a free-standing (001) film of 6 cation layers cut from monoclinic (P21/c) HfO2 (2×1 cell, bare, doped with 1 Nb for Hf and 1 N for O per 53 Å² cell, dopants in the second cation layer) was studied in r²SCAN+rVV10 (remark: not checked against measurements), where its site-averaged niobium effective coordination number equals 5.2, its average Nb bond length equals 2.005 Å, its average Bader effective charge of Nb equals 2.73 e, its mean number of cations bound to N equals 4, its average N bond length equals 2.180 Å and its average Bader effective charge of N equals -1.58 e.